tetragonal Hf₄Fe₃Zn [No. 123]; r2SCAN+rVV10 (remark: doubtful); D(E) averaged from about 0.2 eV below to about 0.2 eV above E_F 0.299 states/eV per atom
rhombohedral Eu₂PBr [No. 166]; DFT-r2SCAN (remark: doubtful: the average over energy may be far from the value at the Fermi level itself, and can even change the other way); D(E) averaged from about 0.2 eV below to about 0.2 eV above E_F 1.840 states/eV per atom
tetragonal CoNi₂Si₆ [No. 139]; MS2; D(E) averaged from about 0.2 eV below to about 0.2 eV above E_F 0.140 states/eV per atom
orthorhombic CaAg₂AlSe₄ [No. 23], constrained to the BaAg₂AlSe₄ lattice; DFT-PBEsol; D(E) averaged from about 0.2 eV below to about 0.2 eV above E_F 0.320 states/eV per atom
orthorhombic InAl₂B₂BiSb₄ [No. 44]; LAK; D(E) averaged from about 0.2 eV below to about 0.2 eV above E_F 0.054 states/eV per atom
orthorhombic CuScGaTe₄ [No. 16]; TASK; D(E) averaged from about 0.2 eV below to about 0.2 eV above E_F 0.620 states/eV per atom
tetragonal BaLaTi₂O₆ [No. 123], pressure: 10 GPa; v2-sregTM; D(E) averaged from about 0.2 eV below to about 0.2 eV above E_F 0.256 states/eV per atom
ScHf2VC4 [P2/m]; rSCAN; D(E) averaged from about 0.2 eV below to about 0.2 eV above E_F 0.175 states/eV per atom